DFT results

cubic SiC (space group No. 216), H interstitial at the C-core 30° Shockley partial dislocation, Burgers vector 1/6⟨112⟩, line along ⟨110⟩, glide plane (111), core structure: glide set, with its core atoms paired along the line, one defect per 12.3 Å of line by HSE06 on r2SCAN geometries (remark: the same calculation in r2SCAN missed its lab check in Si; the core shifts or is rebuilt, so it depends on the defects' spacing) => binding energy to the dislocation (positive = attractive) at a Fermi level 0.53 eV above the VBM 1.38 eV, binding energy to the dislocation (positive = attractive) at a Fermi level 2.23 eV above the VBM 2.67 eV
cubic Si (space group No. 227), Rh_Si at a 60-degree perfect dislocation, Burgers vector 1/2⟨110⟩, line along ⟨110⟩, glide plane (111), core structure: glide set, with a 5/7 ring and its core atoms paired along the line, one defect per 15.4 Å of line by dielectric-dependent r2SCAN hybrid on r2SCAN geometries (remark: the same calculation in r2SCAN missed its lab check) => dislocation binding energy with the Fermi level at the middle of the band gap, positive if attractive, defect charge +1 in the bulk and -1 at the dislocation core 1.25 eV